Computed values

- 4H-CSi, carbon-site hafnium, 4H polytype, hexagonal C site, charge state +2, Hf relaxed off-center, resembling a vacancy-interstitial pair: HSE06 (remark: from a small supercell, whose images affect the defect strongly) interatomic distance between Hf and the 3rd through 4th nearest of the carbon atoms neighboring it or its unrelaxed position 2.44 Å, stretching constant k(Hf–C) for the 3rd–4th nearest C among atoms neighboring Hf or its starting site 3.2 eV/Å², hafnium–silicon separation for the 4th to 5th nearest Si atoms in the combined coordination environment of Hf and its original site 2.48 Å, k_stretch(Hf–Si) for the 4th–5th closest Si to Hf among those adjacent to it or to its initial site 10.5 eV/Å², Hf–Si distance (6th nearest Si among the neighbors of Hf and of its original site) 3.13 Å, Hf–Si bond-stretching force constant (6th closest Si atom among the neighbours of Hf and of its original site) -0.1 eV/Å²